Task: estimate the r2SCAN+rVV10 result for a loss peak (mostly the antisymmetric deformation of CH3 bonded to Si) in the infrared difference spectrum (after less before, reacting groups only, field normal to the surface, 20 cm-1 line width) of the step SiH2CH3* → SiH* + CH4(g) (at two bonded surface atoms (Si-SiH2CH3 and Si-H)) on otherwise H-covered Si(110) (1.3 nm² cell) (remark: the product may have lower forms).
Answer: harmonic vibrational frequency 1443 cm-1

Task: estimate the GGA-PBEsol result for the band of the symmetric C-H stretch of CH2 bonded to two C (mixed with the symmetric C-H stretch of CH3 bonded to O; one mode per cell) at the reacting site after the step O-H* + Si(nPr)(OMe)3 → O-Si(nPr)(OMe)2* + MeOH on amorphous SiO<sub>2</sub> surface with 4.1 OH groups per nm² (in-plane cell area of 1.5 nm²) (remark: such values missed their lab check in r2SCAN+rVV10; one small patch, and a learned potential made the glass; the product may have lower forms).
Answer: harmonic vibrational frequency 2942 cm-1